{"compound": "Sr3CaS2O2", "space_group": "Cmmm", "method": "MS-PBEl", "remark": "doubtful: the cell and its end members may not have kept one structure", "ΔH_mix relative to Sr3CaO4 (Cmmm) and Sr3CaS4 (Cmmm) [meV per atom]": 257.6}